Simulation summary

compound; symmetry; system; functional; theoretical band-gap energy [eV]; expt.
ordered Sn0.5Ge0.5O2; I-4m2, #119; 1 + 1 superlattice; GW (G0W0@PBE); 3.0; -
Zn2RhMn; P4/mmm, #123; -; HSEsol; 0.0; -
Pt2FeW; P4/mmm, #123; -; DFT-HSE06; 0.0; -
Sn4S4Se3Te; P3m1, #156; -; HSE06+D3(BJ); 0.0; -
Ba2Sr2SbBiO; Cm; 2 + 2 superlattice; DSH; 1.4; -
CaSrRb2AsP; Pmm2, #25; 1 + 1 superlattice; DFT-HSE06; 1.8; -
PdTeSe; P-3m1, #164; 2 + 2 superlattice; mBEEF; 0.0; -
Ti3InN; Pm-3m; -; PBEsol+DMFT; 0.0; -
CdZnC2N4; R-3m, #166; 1 + 1 superlattice; DFT-r2SCAN; 2.7; -
CoNbSi; F-43m, #216; -; DFT-r2SCAN; 1.1; -
AlScAg2O4; P2/m, #10; 3 + 3 superlattice; HISS; 3.8; -
CaC2-type yttrium dicarbide; -; -; DFT (LDA); 0.0; band gap = 0 eV (CaC2 type (C11a), body-centred tetragonal, a metal, no gap)